First-principles data

We ran PET-MAD-S 1.6 (machine-learned potential) on the (110) surface of chalcopyrite AgGaS2 [I-42d] (8.2 Å film) and found that its specific surface energy is 0.5 J m⁻².
We ran PET-OMat-S (machine-learned potential) on the (11-20) surface of Mg2BeCd2Te5 [R3m] (6.8 Å film) and found that its specific surface energy is 0.2 J m⁻².
We ran PBEsol on the (001) surface of TiV3O8 [Immm] (9.8 Å film) (remark: doubtful: it includes the strain energy of another functional's geometry) and found that its specific surface energy is 0.6 J m⁻².
When the (11-20) facet of CuPt-ordered In0.5Ga0.5Sb (8.9 Å thick) is calculated with vdW-DF-cx (remark: doubtful: it includes the strain energy of another functional's geometry), the specific surface energy is 0.5 J m⁻².
We ran PBEsol on the (110) facet of ordered Sc0.5Al0.5N [P4/mmm, no. 123] (8.6 Å thick) and found that its specific surface energy is 1.2 J m⁻².
We ran PBEsol on the (100) facet of MoWN [I-4m2, no. 119] (6.3 Å thick) and found that its specific surface energy is 2.3 J m⁻².
When the (11-20) facet of lithium bismuthate [R-3c, no. 167] (5.4 Å thick) is calculated with PBEsol, the specific surface energy is 1.0 J m⁻².
We ran PBEsol on the (11-20) facet of Na2HCl [R-3m, no. 166] (5.6 Å thick) and found that its specific surface energy is 0.4 J m⁻².
We ran MACE-MPA-0 (machine-learned potential) on the (010) facet of Mo3Ta2 [Fmmm, no. 69] (6.9 Å thick) and found that its specific surface energy is 2.6 J m⁻².
When the (010) facet of NiCoFe [Imm2, no. 44] (8.8 Å thick) is calculated with MEAM (force field), the specific surface energy is 2.2 J m⁻².
When the (100) surface of MgSiO3 [C2/m] (20.7 Å film) is calculated with rigid-ion Morse (force field), the specific surface energy is 1.2 J m⁻².
We ran LDA on the (100) facet of aluminum tantalate [I-4m2, no. 119] (5.7 Å thick) and found that its specific surface energy is 1.4 J m⁻².